DFT-HSE06 gives O9Pb3Ti2Zr (space group Pmm2) a calculated smallest direct gap of 3.600 eV.

PBE0@PBE predicts that Li2SiO3 (space group Cmc21) (-1.2% biaxial strain in the (001) plane) has a calculated smallest direct gap of 8.355 eV.

RPBE predicts that Ba2AlTaO6 (barium aluminum tantalate) (space group Fm-3m) (starting from the Fm-3m structure) has a calculated smallest direct gap of 3.540 eV.

DFT (LDA) gives rock salt caesium fluoride (space group Fm-3m) (biaxial ε_∥ = +4.5%, (001) plane) a calculated smallest direct gap of 5.203 eV.